Simulation summary

Formula, Functional, Remark, Result
cubic europium(II) fluoride, r²SCAN, the magnetic order is undecided, largest atomic moment 6.78 μB; magnetisation 1.67 T; lead of parallel spins over the best other order 1 meV per magnetic atom
{Y9Sr3}[Al6Mg2](Si5Al4Ga3)O48:Ce phosphor, ΔSCF with PBEsol, -, emission energy 2.379 eV